Simulation summary

* WFe2Ni (P4/mmm): PBEsol+SOC density of states within about 0.2 eV of the Fermi level 0.872 states/eV per atom, largest spin moment on one atom 0.999 μB, largest orbital moment on one atom, in size 0.036 μB